| compound | space group | system | method | remark | result |
|---|---|---|---|---|---|
| elemental ruthenium (Ru) | P63/mmc | unsupported nanowire of diameter 0.64 nm with its axis along [0001], made, periodic cell containing 10 atoms | PBEsol on rescaled r²SCAN geometries | not checked against measurements | excess energy with respect to bulk at 0 K 2.040 eV/atom; excess energy per unit nominal surface area at 0 K 3.88 J m⁻² |
| IrAl | Pm-3m | freestanding (111) thin film (t = 0.78 nm), 9-atomic-layer slab with two Al-terminated surfaces | PBEsol on rescaled r²SCAN geometries | not checked against measurements | energy ΔE above the bulk crystal at T = 0 K with Al metal as the reservoir for atoms in excess of stoichiometry 0.344 eV/atom; 0 K surface excess energy per nominal area with a metallic Al reservoir for off-stoichiometric atoms 1.60 J m⁻² |
| cobalt metal (Co) | P63/mmc | freestanding (11-20) thin film (t = 0.74 nm), 6-atomic-layer-thick film | r²SCAN on rescaled PBEsol geometries | not checked against measurements | excess energy with respect to bulk at 0 K 0.437 eV/atom; excess energy per unit nominal surface area at 0 K 2.45 J m⁻² |
| dinickel silicide (Ni2Si) | Pnma | unsupported nanowire of diameter 0.47 nm with its axis along [010], made, 6-atom Ni4Si2 repeat unit | r2SCAN meta-GGA | not checked against measurements | excess energy with respect to bulk at 0 K 1.353 eV/atom; excess energy per unit nominal surface area at 0 K 2.39 J m⁻² |
| metallic rhodium (Rh) | Fm-3m | freestanding (111) thin film (t = 1.76 nm), 8-atomic-layer-thick film | RPBE on rescaled r²SCAN geometries | not checked against measurements; the relaxation wasn't fully converged | excess energy with respect to bulk at 0 K 0.179 eV/atom; excess energy per unit nominal surface area at 0 K 1.79 J m⁻² |
| tantalum(III) nitride (TaN) | P-6m2 | freestanding (11-20) thin film (t = 0.73 nm), 5-atomic-layer-thick film | r2SCAN meta-GGA | not checked against measurements; magnetic here, unlike the bulk, perhaps spuriously | excess energy with respect to bulk at 0 K 0.615 eV/atom; excess energy per unit nominal surface area at 0 K 3.36 J m⁻² |
| nickel monosilicide (NiSi) | Pnma | freestanding (010) thin film (t = 2.34 nm), 14-atomic-layer-thick film | RPBE on rescaled r²SCAN geometries | not checked against measurements | excess energy with respect to bulk at 0 K 0.107 eV/atom; excess energy per unit nominal surface area at 0 K 1.64 J m⁻² |
| cobalt disilicide (CoSi2) | Fm-3m | unsupported nanowire of diameter 0.85 nm with its axis along [100], made, 24-atom Co8Si16 repeat unit | PBEsol on rescaled r²SCAN geometries | not checked against measurements | excess energy with respect to bulk at 0 K 0.850 eV/atom; excess energy per unit nominal surface area at 0 K 2.31 J m⁻² |